DFT results

At the r2SCAN meta-GGA level, tetragonal Ge$_4$MnRh$_3$Sr$_2$ [P-4m2] shows a 4p-projected electron count per Ge site in the occupied bands of 3.0 and a DOS-weighted average of E − E$_F$ over occupied Ge 4p states of -3.11 eV.

According to r2SCAN+U, monoclinic O$_8$P$_2$TiY [C2] has a mean Y Bader volume of 12.7 Å^3, a mean Ti Bader volume of 8.5 Å^3, a mean P Bader volume of 2.8 Å^3 and a mean O Bader volume of 14.7 Å^3.

According to r2SCAN+rVV10 shifted to the HSE06 gap, KCmTe4 [P4/nbm] has a theoretical absorption onset relative to the band gap of 0.84 eV, a threshold energy for direct absorption of 10 per micrometer of 1.83 eV, a 589 nm absorption coefficient due to k-conserving transitions of 24 per μm and a η$_{max}$ of an ideal 0.5 μm thick solar cell (direct transitions only) of 13.2 %.

According to r2SCAN with spin–orbit coupling, triclinic C$_9$H$_9$BrN$_2$O$_4$ [P-1] has a valence-band spin splitting of 0.00 meV, a spin-splitting coefficient α$_{VB}$ of 0.00 eV Å, a spin splitting Δ$_{CB}$ of 0.00 meV and a CB spin-splitting coefficient α of 0.00 eV Å.

At the r2SCAN+rVV10 level, triclinic C$_{14}$H$_{22}$Cu$_3$O$_{16}$S$_2$ [P-1] shows a volume per atom of 9.8 Å³/atom.

At the r2SCAN meta-GGA level, tetragonal Bi$_2$GeTi$_4$ [I4/mcm] shows a Ti 3d contribution to N(E$_F$) in states per eV per Ti atom of 1.35, a Ge 4s contribution to N(E$_F$) in states per eV per Ge atom of 0.007, a Ge 4p contribution to N(E$_F$) in states per eV per Ge atom of 0.054, a Bi 6s contribution to N(E$_F$) in states per eV per Bi atom of 0.008 and a Bi 6p contribution to N(E$_F$) in states per eV per Bi atom of 0.19.

At the r2SCAN meta-GGA level, Sc3AsP2 [Pnma] shows a CIELAB lightness L* of 70, a CIELAB a* of 0.00, a colour coordinate b* of 1 and a CIE 1976 a,b chroma of 2.

At the r2SCAN meta-GGA level, TaCoRh [P63/mmc] shows a formation energy of -0.34 eV atom⁻¹.

At the r2SCAN meta-GGA level, monoclinic KO$_3$RbZr [C2/c] shows a volume per atom of 19.4 Å³/atom.

At the r2SCAN+rVV10 level, Ag2GeTe3 [Cc] shows a ⟨q$_{Bader}$⟩(Ag) of 0.14 e, a ⟨q$_{Bader}$⟩(Ge) of 0.44 e and a ⟨q$_{Bader}$⟩(Te) of -0.24 e.

At the r2SCAN meta-GGA level, hexagonal AlAsC$_2$Ti$_4$ [P-6m2] shows a K$_0$ of 157 GPa.

At the r2SCAN meta-GGA level, cubic BiCuIn [F-43m] shows a N(E$_F$) including spin-orbit coupling of 0.44 per eV per atom.